[r2SCAN+rVV10 and r2SCAN] SrBi2Ta2O9 [Cmc21]: frequency of the most intense Raman mode = 324 1/cm, area percentage of the strongest Raman peak = 14, Raman efficiency of the strongest peak = 260 ×10⁻⁹ per cm per sr, total Raman efficiency S_tot = 1800 ×10⁻⁹ per cm per sr, average electronic dielectric constant = 4.52; vs expt.: electronic permittivity 5.3
[DFT-r2SCAN] triclinic LaBN₂ [P1̄]: frequency of the most intense Raman mode = 240 1/cm, area percentage of the strongest Raman peak = 13, Raman efficiency of the strongest peak = 140 ×10⁻⁹ per cm per sr, total Raman efficiency S_tot = 1100 ×10⁻⁹ per cm per sr, average electronic dielectric constant = 6.25
[DFT-r2SCAN] Ba3Pb2(BO3)3Cl [C2221]: frequency of the most intense Raman mode = 200 1/cm, area percentage of the strongest Raman peak = 18, Raman efficiency of the strongest peak = 89 ×10⁻⁹ per cm per sr, total Raman efficiency S_tot = 480 ×10⁻⁹ per cm per sr, average electronic dielectric constant = 3.57
[DFT-r2SCAN] monoclinic wolframite ScNbO₄: frequency of the most intense Raman mode = 505 1/cm, area percentage of the strongest Raman peak = 13, Raman efficiency of the strongest peak = 230 ×10⁻⁹ per cm per sr, total Raman efficiency S_tot = 1700 ×10⁻⁹ per cm per sr, average electronic dielectric constant = 4.98
[DFT-r2SCAN] Rh₂O₃(II): frequency of the most intense Raman mode = 266 1/cm, area percentage of the strongest Raman peak = 34, Raman efficiency of the strongest peak = 6100 ×10⁻⁹ per cm per sr, total Raman efficiency S_tot = 18000 ×10⁻⁹ per cm per sr, average electronic dielectric constant = 14.79
[r2SCAN+rVV10 and r2SCAN] CdI2-type MgI₂: frequency of the most intense Raman mode = 112 1/cm, area percentage of the strongest Raman peak = 95, Raman efficiency of the strongest peak = 530 ×10⁻⁹ per cm per sr, total Raman efficiency S_tot = 560 ×10⁻⁹ per cm per sr, average electronic dielectric constant = 3.97
[DFT-r2SCAN] rhombohedral BiMgO₃ [R3]: frequency of the most intense Raman mode = 602 1/cm, area percentage of the strongest Raman peak = 37, Raman efficiency of the strongest peak = 1600 ×10⁻⁹ per cm per sr, total Raman efficiency S_tot = 4400 ×10⁻⁹ per cm per sr, average electronic dielectric constant = 5.08
[r2SCAN+rVV10 and r2SCAN] hexagonal Na₃Sr₃GaP₄ [P6₃mc]: frequency of the most intense Raman mode = 136 1/cm, area percentage of the strongest Raman peak = 29, Raman efficiency of the strongest peak = 1000 ×10⁻⁹ per cm per sr, total Raman efficiency S_tot = 3500 ×10⁻⁹ per cm per sr, average electronic dielectric constant = 6.64
[DFT-r2SCAN] BeO [F-43m]: frequency of the most intense Raman mode = 727 1/cm, area percentage of the strongest Raman peak = 100, Raman efficiency of the strongest peak = 8.9 ×10⁻⁹ per cm per sr, total Raman efficiency S_tot = 8.9 ×10⁻⁹ per cm per sr, average electronic dielectric constant = 2.96; vs expt.: BeO (P63mc): electronic permittivity 2.9 (square of refractive index)
[r2SCAN+rVV10 and r2SCAN] orthorhombic AgC₄N₃ [Ima2]: frequency of the most intense Raman mode = 2298 1/cm, area percentage of the strongest Raman peak = 24, Raman efficiency of the strongest peak = 730 ×10⁻⁹ per cm per sr, total Raman efficiency S_tot = 3000 ×10⁻⁹ per cm per sr, average electronic dielectric constant = 3.38
[DFT-r2SCAN] hexagonal Li₂O₂ [P6̄2m]: frequency of the most intense Raman mode = 864 1/cm, area percentage of the strongest Raman peak = 66, Raman efficiency of the strongest peak = 470 ×10⁻⁹ per cm per sr, total Raman efficiency S_tot = 720 ×10⁻⁹ per cm per sr, average electronic dielectric constant = 2.74
[DFT-r2SCAN] rhombohedral Sc₆WO₁₂ [R3̄]: frequency of the most intense Raman mode = 840 1/cm, area percentage of the strongest Raman peak = 23, Raman efficiency of the strongest peak = 240 ×10⁻⁹ per cm per sr, total Raman efficiency S_tot = 1000 ×10⁻⁹ per cm per sr, average electronic dielectric constant = 4.82
[DFT-r2SCAN] trigonal CaZn₂As₂ [P3̄m1]: frequency of the most intense Raman mode = 70 1/cm, area percentage of the strongest Raman peak = 50, Raman efficiency of the strongest peak = 1300 ×10⁻⁹ per cm per sr, total Raman efficiency S_tot = 2600 ×10⁻⁹ per cm per sr, average electronic dielectric constant = 10.85
[DFT-r2SCAN] CaLu2O4 [Cmcm]: frequency of the most intense Raman mode = 377 1/cm, area percentage of the strongest Raman peak = 32, Raman efficiency of the strongest peak = 35 ×10⁻⁹ per cm per sr, total Raman efficiency S_tot = 110 ×10⁻⁹ per cm per sr, average electronic dielectric constant = 3.96
[r2SCAN+rVV10 and r2SCAN] Cd3SeS2 [Fdd2]: frequency of the most intense Raman mode = 247 1/cm, area percentage of the strongest Raman peak = 12, Raman efficiency of the strongest peak = 32 ×10⁻⁹ per cm per sr, total Raman efficiency S_tot = 270 ×10⁻⁹ per cm per sr, average electronic dielectric constant = 5.83
[DFT-r2SCAN] cubic HgZn₃S₄ [P4̄3m]: frequency of the most intense Raman mode = 318 1/cm, area percentage of the strongest Raman peak = 65, Raman efficiency of the strongest peak = 450 ×10⁻⁹ per cm per sr, total Raman efficiency S_tot = 690 ×10⁻⁹ per cm per sr, average electronic dielectric constant = 6.12
[DFT-r2SCAN] tetragonal Ta₉O₂₁(PO₄) [I4̄]: frequency of the most intense Raman mode = 665 1/cm, area percentage of the strongest Raman peak = 16, Raman efficiency of the strongest peak = 270 ×10⁻⁹ per cm per sr, total Raman efficiency S_tot = 1700 ×10⁻⁹ per cm per sr, average electronic dielectric constant = 4.46
[DFT-r2SCAN] Ca12Al14O33 [I-4]: frequency of the most intense Raman mode = 247 1/cm, area percentage of the strongest Raman peak = 15, Raman efficiency of the strongest peak = 15 ×10⁻⁹ per cm per sr, total Raman efficiency S_tot = 97 ×10⁻⁹ per cm per sr, average electronic dielectric constant = 2.68
[DFT-r2SCAN] trigonal CaAl₂C₂ [P3̄m1]: frequency of the most intense Raman mode = 402 1/cm, area percentage of the strongest Raman peak = 57, Raman efficiency of the strongest peak = 1400 ×10⁻⁹ per cm per sr, total Raman efficiency S_tot = 2400 ×10⁻⁹ per cm per sr, average electronic dielectric constant = 7.99
[DFT-r2SCAN] hexagonal GeSi [P6̄m2]: frequency of the most intense Raman mode = 263 1/cm, area percentage of the strongest Raman peak = 49, Raman efficiency of the strongest peak = 3200 ×10⁻⁹ per cm per sr, total Raman efficiency S_tot = 6500 ×10⁻⁹ per cm per sr, average electronic dielectric constant = 12.80
[DFT-r2SCAN] hexagonal perovskite Ba₅Nb₄O₁₅: frequency of the most intense Raman mode = 758 1/cm, area percentage of the strongest Raman peak = 38, Raman efficiency of the strongest peak = 560 ×10⁻⁹ per cm per sr, total Raman efficiency S_tot = 1500 ×10⁻⁹ per cm per sr, average electronic dielectric constant = 4.64
[DFT-r2SCAN] rhombohedral GeNb₂O₆ [R3]: frequency of the most intense Raman mode = 670 1/cm, area percentage of the strongest Raman peak = 39, Raman efficiency of the strongest peak = 2300 ×10⁻⁹ per cm per sr, total Raman efficiency S_tot = 6000 ×10⁻⁹ per cm per sr, average electronic dielectric constant = 5.21
[DFT-r2SCAN] monoclinic Mg₂VO₃(PO₄) [Cm]: frequency of the most intense Raman mode = 829 1/cm, area percentage of the strongest Raman peak = 25, Raman efficiency of the strongest peak = 120 ×10⁻⁹ per cm per sr, total Raman efficiency S_tot = 470 ×10⁻⁹ per cm per sr, average electronic dielectric constant = 3.29
[DFT-r2SCAN] rhombohedral ZnGa₄As₄S [R3m]: frequency of the most intense Raman mode = 273 1/cm, area percentage of the strongest Raman peak = 22, Raman efficiency of the strongest peak = 1200 ×10⁻⁹ per cm per sr, total Raman efficiency S_tot = 5700 ×10⁻⁹ per cm per sr, average electronic dielectric constant = 10.08
[DFT-r2SCAN] orthorhombic GaTaO₄ [Pnc2]: frequency of the most intense Raman mode = 744 1/cm, area percentage of the strongest Raman peak = 16, Raman efficiency of the strongest peak = 100 ×10⁻⁹ per cm per sr, total Raman efficiency S_tot = 620 ×10⁻⁹ per cm per sr, average electronic dielectric constant = 4.70
[DFT-r2SCAN] delta2-MoN: frequency of the most intense Raman mode = 525 1/cm
[r2SCAN+rVV10 and r2SCAN] tetragonal AgZn₂GaTe₄ [I4̄2m]: frequency of the most intense Raman mode = 132 1/cm, area percentage of the strongest Raman peak = 36, Raman efficiency of the strongest peak = 2400 ×10⁻⁹ per cm per sr, total Raman efficiency S_tot = 6600 ×10⁻⁹ per cm per sr, average electronic dielectric constant = 8.77
[DFT-r2SCAN] zinc-blende BP [F-43m]: frequency of the most intense Raman mode = 819 1/cm, area percentage of the strongest Raman peak = 100, Raman efficiency of the strongest peak = 2700 ×10⁻⁹ per cm per sr, total Raman efficiency S_tot = 2700 ×10⁻⁹ per cm per sr, average electronic dielectric constant = 8.74; vs expt.: electronic permittivity 8.2 (zinc-blende)
[r2SCAN+rVV10 and r2SCAN] orthorhombic Sr₂MgBiSb [Cmc2₁]: frequency of the most intense Raman mode = 91 1/cm, area percentage of the strongest Raman peak = 18, Raman efficiency of the strongest peak = 900 ×10⁻⁹ per cm per sr, total Raman efficiency S_tot = 4900 ×10⁻⁹ per cm per sr, average electronic dielectric constant = 8.99
[DFT-r2SCAN] tetragonal MgCdS₂ [P4̄m2]: frequency of the most intense Raman mode = 71 1/cm, area percentage of the strongest Raman peak = 48, Raman efficiency of the strongest peak = 110 ×10⁻⁹ per cm per sr, total Raman efficiency S_tot = 230 ×10⁻⁹ per cm per sr, average electronic dielectric constant = 4.53
[DFT-r2SCAN] monoclinic Ag₂SiS₃ [Cc]: frequency of the most intense Raman mode = 351 1/cm, area percentage of the strongest Raman peak = 25, Raman efficiency of the strongest peak = 1100 ×10⁻⁹ per cm per sr, total Raman efficiency S_tot = 4400 ×10⁻⁹ per cm per sr, average electronic dielectric constant = 6.23
[DFT-r2SCAN] orthorhombic K₃B₃O₄(OH)₄·2H₂O [Cmc2₁]: frequency of the most intense Raman mode = 3270 1/cm, area percentage of the strongest Raman peak = 25, Raman efficiency of the strongest peak = 45 ×10⁻⁹ per cm per sr, total Raman efficiency S_tot = 180 ×10⁻⁹ per cm per sr, average electronic dielectric constant = 2.32